At the DFT-r2SCAN level, In-site Mg at the 90° P-core Shockley partial in indium(III) phosphide (space group F-43m, cubic) (Burgers vector 1/6⟨112⟩, line along ⟨110⟩, glide plane (111), core structure: glide set, with the double-period reconstruction, one defect per 16.7 Å of line) shows a nearest-neighbour distance of Mg in the bulk, charge state -1 of 2.53 Å and a Löwdin atomic charge on Mg in the bulk (q = -1) of 1.43 e.